Computed values

Q: What does rev-vdW-DF2 give for β-InSe in P63/mmc?
A: The V/N is 29.6 Å3/atom.